{"compound": "MoAgF8", "space_group": "P31c", "method": "r2SCAN+U", "volume per atom [Å^3/atom]": 15.9}